{"compound": "amorphous InGaZnO4", "system": "Ga atom (bonded to 4 O at 1.80 to 1.88 Å), pristine, quenched model 8", "method": "HSE06 on r²SCAN geometries", "remark": "such values missed their lab check; a learned potential made the glass", "⁷¹Ga C_Q [MHz]": -16.3}
{"compound": "amorphous Ga2O3", "system": "Ga atom (bonded to 5 O; to 4 O without the defect; 3.95 Å from the defect) at an O vacancy (charge 0; the missing O was bonded to 3 Ga; nearest metals Ga at 1.5 Å, Ga at 1.7 Å, Ga at 2.2 Å, Ga at 3.3 Å and Ga at 3.5 Å)", "method": "HSE06 on r²SCAN geometries", "remark": "such values missed their lab check; a learned potential made the glass", "⁷¹Ga C_Q [MHz]": 11.1}